Computed values

* Mg2RuH6 (Fm-3m), +1% uniaxial strain along [111]: MACE-MPA-0 (machine-learned potential) energy relative to the unstrained cell 0.364 meV/atom, uniaxial stress, positive in tension 1.419 GPa